Computed values

(101) surface of α-cristobalite SiO2 with a single-silanol density of 4.9 nm⁻², C atom (in C4H11OSi; bonded to 3 H and Si; one of 2 alike) of the adsorbed product of the step O-H* + SiMe3(OEt) → O-SiMe2(OEt)* + CH4, adsorbed at a surface density of 0.61 × 10¹⁴ per cm²; r2SCAN on r2SCAN+rVV10 geometries (remark: the product may have lower forms); ground-state q_Bader(C): -0.81 e; C Bader charge (core-hole state, incl. hole charge): -1.42 e; screening electrons gained by the adsorbate with the core hole (Bader count, which overstates charge transfer): 0.07; spread of the C 1s initial-state shifts across like atoms (highest minus lowest): 0.22 eV